compound; space group; case; method; remark; surface energy σ [J m⁻²]
PdTe; R3m; (11-20) surface, 5.5 Å film; vdW-DF-cx; doubtful: it includes the strain energy of another functional's geometry; 0.70
MnNiN2; I-42d; (110) surface, 9.0 Å film; MACE-MPA-0 (machine-learned potential); -; 0.72